[r2SCAN] Co in place of Si at the coincidence-lattice heterointerface of C54 TiSi2(001) and Ti-terminated TiN(111), substitutional on Si, 1.2 Å off the interface plane, area per solute 1.38 nm², surface cells matched 7:19, θ = 4.2°, ε(TiN) = -3.1% and -3.6%, a < b < c convention (remark: not checked against measurements; an idealized interface, with no sites tried inside the TiN; may depend strongly on the coverage; the host has moments that may be an artifact; the interface was relaxed in a higher electronic state): segregation energy relative to a substitutional site in bulk TiSi2 (negative = favorable segregation) = -0.99 eV